Simulation summary

aluminium nitride, beryllium–carbon complex (Be(Al)–C(N)), charge +1, spin 1/2, about Cs symmetry, nucleus: N with 1 C at 1.53 Å, 1 Be at 1.68 Å and 2 Al at 2.02 Å, 1.53 Å from the atom with the most spin by r²SCAN on HSE06 geometries (remark: this charge is never the stable one; in a test radical the isotropic part was over 25% off the all-electron value) => isotropic ¹⁴N hfcc 8.14 MHz, ¹⁴N dipolar HFCC A_dip (A∥ = A_iso + 2A_dip) 6.38 MHz
wurtzite GaN in P63mc, Fe on Ga's site next to Li on Ga's site, charge -1, spin 3, about Cs symmetry, nucleus: N with 1 Fe at 1.88 Å, 2 Ga at 1.90 Å and 1 Li at 2.00 Å, 1.88 Å from the atom with the most spin by DD-PBE0 on HSE06 geometries (remark: a state with opposed spins is lower; not HSE06's ground state) => isotropic ¹⁴N hfcc 4.54 MHz, ¹⁴N dipolar HFCC A_dip (A∥ = A_iso + 2A_dip) -0.81 MHz, ¹⁴N nuclear quadrupole coupling constant -1.36 MHz, N↑ − N↓ in the atom's Voronoi cell 0.284 electrons
h-boron nitride in P6_3/mmc, aluminum–silicon complex (Al(B)–Si(B)), at the measured lattice, charge 0, spin 1/2, about C1 symmetry, nucleus: N with 3 B at 1.44 to 1.45 Å, 3.76 Å from the atom with the most spin by r²SCAN on HSE06 geometries (remark: in a test radical the isotropic part was over 25% off the all-electron value) => isotropic ¹⁴N hfcc 3.10 MHz, ¹⁴N dipolar HFCC A_dip (A∥ = A_iso + 2A_dip) 0.60 MHz